Computed values

HSE06 hybrid DFT gives Cs₂Ba₄Fe₄Sn₃O₁₇ in R32 a largest atomic moment of 3.70 μB, a magnetisation of 0.00 T and a lead of parallel spins over the best other order of -228 meV per magnetic atom.
r2SCAN meta-GGA gives Mn2Ru3Sn in P-3m1 a largest atomic moment of 3.56 μB, a magnetisation of 0.00 T, a size of the spin polarisation at Fermi level of 0.00 % and a lead of parallel spins over the best other order of -13 meV per magnetic atom.